First-principles data

## formation of MoCl₃ and SiH₃Cl from MoCl₄ and SiH₃ via gas-phase abstraction
CCSD(T)//ωB97X-D3(BJ) results
remark: the same calculation in ωB97M-V missed its lab check on transition metals' reaction enthalpies
H(products) − H(reactants) at 298 K: -129.4 kJ mol⁻¹

## gas-phase reaction AlH2(CH2CHCH2) → AlH(CH2CHCH2) + H
PBE0-D3(BJ) results
remark: not checked against measurements
298 K enthalpy of reaction: 320.8 kJ mol⁻¹
ΔS_reaction (T = 298 K, P = 1 bar): 110 J/(mol K)